{"compound": "WRh5(10-10)", "space_group": "P-62m", "system": "thickness t = 8.1 Å", "method": "PBEsol", "WF [eV]": 4.66}
{"compound": "TiNiCu2", "space_group": "P21/m", "system": "(010) surface, 7.5 Å film", "method": "r2SCAN", "WF [eV]": 4.10}
{"compound": "Y3Te2S2(001)", "space_group": "C2/m", "system": "thickness t = 7.2 Å", "method": "HSE06", "WF [eV]": 3.99}
{"compound": "Zr4NiCu(100)", "space_group": "I422", "system": "thickness t = 13.1 Å", "method": "PBEsol", "WF [eV]": 3.24}
{"compound": "TaIr2", "space_group": "I41/amd", "system": "(101) surface, 7.7 Å film", "method": "r2SCAN+SOC", "WF [eV]": 4.56}
{"compound": "Cu2Zn3(100)", "space_group": "Fdd2", "system": "thickness t = 6.5 Å", "method": "r2SCAN", "remark": "doubtful: the cells may differ in a second way, such as a distortion that only some of them made, so their differences needn't come from the stated change", "WF [eV]": 4.76}
{"compound": "Nb2CoSi2(010)", "space_group": "C2/m", "system": "thickness t = 3.7 Å", "method": "PBEsol", "WF [eV]": 4.54}
{"compound": "Ru2Co2NiAl5(010)", "space_group": "Amm2", "system": "thickness t = 8.1 Å", "method": "r2SCAN+rVV10", "WF [eV]": 4.92}
{"compound": "Np2Rh2In(100)", "space_group": "P4/mbm", "system": "thickness t = 11.2 Å", "method": "PBEsol", "WF [eV]": 3.35}
{"compound": "Pd5SnSe2", "system": "2D form", "method": "BEEF-vdW", "WF [eV]": 5.07}
{"compound": "La2Al2Ge(100)", "space_group": "Cmcm", "system": "thickness t = 8.2 Å", "method": "PBEsol", "remark": "doubtful: the cells may differ in a second way, such as a distortion that only some of them made, so their differences needn't come from the stated change", "WF [eV]": 3.23}
{"compound": "Mn4FePtNi4(110)", "space_group": "P4/m", "system": "thickness t = 9.4 Å", "method": "HSE06", "WF [eV]": 3.76}
{"compound": "NbCoB2", "space_group": "Pnma", "system": "(010) surface, 4.7 Å film", "method": "LDA", "WF [eV]": 4.65}
{"compound": "Rh4NiZn(010)", "space_group": "C2/m", "system": "thickness t = 15.7 Å", "method": "PBEsol", "WF [eV]": 4.43}
{"compound": "Ba2CuO4(001)", "space_group": "I4/mmm", "system": "thickness t = 12.8 Å", "method": "r2SCAN", "WF [eV]": 3.23}
{"compound": "In3Cu2Co2Sb3(11-20)", "space_group": "P3m1", "system": "thickness t = 8.3 Å", "method": "r2SCAN", "WF [eV]": 4.46}